r²SCAN+rVV10 gives Ge2SiS6 in Ibam a total magnetic moment per atom of 0.00 Bohr magnetons per atom.
r2SCAN meta-GGA gives BeGa2GeN4 in Pmn21 a total magnetic moment per atom of 0.00 Bohr magnetons per atom.
r2SCAN meta-GGA gives hexagonal Sc3B in P-6m2 (remark: the magnetic order is undecided) a total magnetic moment per atom of 0.41 Bohr magnetons per atom.
r2SCAN meta-GGA gives Ba3Ni3As4 in P2/m a total magnetic moment per atom of 0.00 Bohr magnetons per atom.
r2SCAN meta-GGA gives triclinic Ca9Nb7O24 in P-1 a total magnetic moment per atom of 0.02 Bohr magnetons per atom.
r2SCAN meta-GGA predicts that hexagonal SrVO3F in P-62c has a total magnetic moment per atom of 0.00 Bohr magnetons per atom.
r2SCAN meta-GGA gives cubic Ga7B3 in Im-3 a total magnetic moment per atom of 0.00 Bohr magnetons per atom.
GGA-PBEsol predicts that orthorhombic Fe11Ni9Si12 in Amm2 has a total magnetic moment per atom of 0.00 Bohr magnetons per atom.
r²SCAN+rVV10 predicts that MnGaAlTe3Se in P3m1 has a total magnetic moment per atom of 0.00 Bohr magnetons per atom.
r²SCAN+rVV10 predicts that monoclinic Ni3InP5 in Pm has a total magnetic moment per atom of 0.00 Bohr magnetons per atom.
r²SCAN+rVV10 predicts that monoclinic Cu5InTe4 in Cm has a total magnetic moment per atom of 0.00 Bohr magnetons per atom.
r2SCAN meta-GGA predicts that rhombohedral Al2TaO5 in R-3m (remark: the magnetic order is undecided) has a total magnetic moment per atom of 0.04 Bohr magnetons per atom.
r2SCAN meta-GGA gives trigonal Y2TiN2 in P-3m1 a total magnetic moment per atom of 0.00 Bohr magnetons per atom.
r²SCAN+U gives monoclinic Mg3MnFe4Mo4O16 in P2 (remark: the magnetic order is undecided) a total magnetic moment per atom of 0.00 Bohr magnetons per atom.
r²SCAN+rVV10 gives monoclinic SrAlO(AsO4) in C2/c a total magnetic moment per atom of 0.00 Bohr magnetons per atom.
r2SCAN meta-GGA gives orthorhombic TiCrB4 in Pbam a total magnetic moment per atom of 0.00 Bohr magnetons per atom.
r2SCAN meta-GGA predicts that triclinic Ga2TaO3 in P1 has a total magnetic moment per atom of 0.00 Bohr magnetons per atom.
r2SCAN meta-GGA predicts that hexagonal CaF2 in P6_3/m has a total magnetic moment per atom of 0.00 Bohr magnetons per atom.
r²SCAN+D4 predicts that rhombohedral BiSb in R-3m has a total magnetic moment per atom of 0.00 Bohr magnetons per atom.
r2SCAN meta-GGA predicts that orthorhombic Y6CrGe in Pmmn has a total magnetic moment per atom of 0.70 Bohr magnetons per atom.
r²SCAN+rVV10 predicts that cubic SiO2 in I-43m has a total magnetic moment per atom of 0.00 Bohr magnetons per atom.
r2SCAN meta-GGA predicts that rhombohedral ScMgNi5 in R3 has a total magnetic moment per atom of 0.19 Bohr magnetons per atom.
r2SCAN meta-GGA gives orthorhombic NbWCo in Imma a total magnetic moment per atom of 0.00 Bohr magnetons per atom.
r2SCAN meta-GGA gives triclinic Hf4PtSi5 in P-1 a total magnetic moment per atom of 0.00 Bohr magnetons per atom.